DFT results

crystal  space group  case  method  remark  result  measured
InGaPAs (100) surface  Pmm2, orthorhombic  t_film = 10.1 Å  HSE  -  calculated bandgap 1.38 eV  -
Nb₃Au₂  I4/mmm, tetragonal  vanadium-on-Nb substitution (next to 2 Au and 12 Nb), 1 out of 15  MS2  doubtful: it includes the strain energy of another functional's geometry  ΔE_sub 0.24 eV  -
Bi2SSeCl2  Cm  -  DFT-LDA  -  calculated bandgap 1.30 eV  -
BaB₆ (110) surface  Pm-3m, cubic  t_film = 12.0 Å  GGA-PBEsol  -  work function Φ 4.65 eV  BaB6 (Pm-3m): work function = 3.45 eV (Richardson constant 16 A/cm2K2)
ZrSn₄Se₁₀  P-3m1, trigonal  neutral Se vacancy (site 4 of 5), 45 atoms per supercell, pure elements as reference  r2SCAN+D3(BJ)  -  E_form 1.50 eV  -
MgCdZr6  Cmmm  -  GGA-PBEsol  -  cell volume per atom 21.4 Å^3/atom  -
MgCrF6  P312  -  PET-OMat-S (machine-learned potential)  -  elastic stiffness constant C44 45.49 GPa; ν (Hill average) 0.245; longitudinal wave speed c_L in a polycrystal 5.511 km s⁻¹; polycrystalline shear wave velocity 3.204 km s⁻¹; Debye temperature Θ_D from the average sound velocity 463.1 K  -
Sn₃Ge₅S₂Se₄Te₂  I4mm, tetragonal  -  r²SCAN  doubtful: it includes the strain energy of another functional's geometry  E_mix (ref. Sn₄SSe₂Te and Ge₄SSe₂Te, both P4mm) -10.21 meV per atom  -
Ti₃IrO (110) surface  Cmcm, orthorhombic  t_film = 5.7 Å  HSE12s  doubtful: it includes the strain energy of another functional's geometry  surface formation energy 2.08 J/m²  -
Mg₂ZnSn₅O₈  Pmm2, orthorhombic  -  r²SCAN  doubtful: it includes the strain energy of another functional's geometry  ΔH_f -1.60 eV/atom  -
Zr₄BN₂  Cmcm, orthorhombic  O-on-N substitution, 1 out of 12  GGA-PBEsol  -  average DOS within approximately ±0.4 eV of the Fermi level 0.438 states/eV per atom  -
TaMoS₃Se  P3m1, trigonal  neutral Mo vacancy (next to 3 S and 3 Se), 36 atoms per supercell  rev-vdW-DF2  -  average DOS within approximately ±0.4 eV of the Fermi level 0.522 states/eV per atom  -
YAu₂ (001) surface  I4/mmm, tetragonal  t_film = 17.9 Å  r2SCAN+SOC  -  work function Φ 4.75 eV  -
MgAuCuO4  Imma  -  HSE  -  calculated occupied-unoccupied gap 1.434 eV  -
Heusler Co2MnGa  Fm-3m  Pd substituting for Mn, 1 in 8  MS-PBEl  doubtful: it includes the strain energy of another functional's geometry  ΔE_sub 0.92 eV  -
orthorhombic MgSiN₂  -  Na-on-Mg substitution, 1 out of 8  HSE  -  calculated width of the largest electronic gap close to E_F 3.865 eV; calculated occupied-unoccupied gap 1.084 eV; net spin magnetic moment per cell 1 μB; maximum local spin moment 0.471 μB  undoped MgSiN2 (Pna21): band gap = 5.6 eV (X-ray emission and absorption)